interstitial oxygen near the interface of SiO2 with Si0.75Ge0.25(001) pseudomorphically strained to Si, 1.8 Å into the Si0.75Ge0.25 from interface 1, bonded to 2 Si at charge 0, bonded to 2 Si at charge -2; DFT-r2SCAN (remark: one site in one model; one charge is only metastable; its rebonding leaves an atom further out short of a bond; the defect moves or rebonds away from this site; its depth differs with its charge; the same calculation in HSE06 missed its lab check); thermodynamic charge transition level ε(0/-1) referenced to the Si0.75Ge0.25 valence band maximum: 3.37 eV
N on Si's site with added H near the interface of pseudomorphic Si0.75Ge0.25 on Si(001), 0.3 Å into the Si0.75Ge0.25 from interface 1; TASK (remark: one site in one model; one charge is only metastable; the passivant doesn't stay bonded at the defect; the same calculation in HSE06 missed its lab check); thermodynamic charge transition level ε(+1/0) referenced to the Si0.75Ge0.25 valence band maximum: -0.66 eV; thermodynamic charge transition level ε(0/-1) referenced to the Si0.75Ge0.25 valence band maximum: 1.18 eV
O interstitial near the interface between HfO2/SiO2 and Si0.75Ge0.25(001) strained to Si, 0.9 Å into the amorphous SiO2 from interface 1, the upper (001) face of Si0.75Ge0.25 against SiO2, bonded to 2 Si at charge 0, bonded to 2 Si at charge -2; DFT-HSE06 (remark: one site in one model; one charge is only metastable; its rebonding leaves an atom further out short of a bond; the defect moves or rebonds away from this site; not converged with the cell's size; its depth differs with its charge; this method missed its lab check); thermodynamic charge transition level ε(0/-2) referenced to the Si0.75Ge0.25 valence band maximum: -0.49 eV; thermodynamic transition level (0/-2), energy below the conduction band edge of Si0.75Ge0.25: 1.40 eV; thermodynamic charge-state transition energy (0/-2) measured from the valence band top of amorphous SiO2: 3.67 eV; (0/-2) charge transition level below the CBM of amorphous SiO2: 3.81 eV; thermodynamic charge-state transition energy (0/-2) measured from the valence band top of amorphous HfO2: 2.97 eV; (0/-2) charge transition level below the CBM of amorphous HfO2: 2.59 eV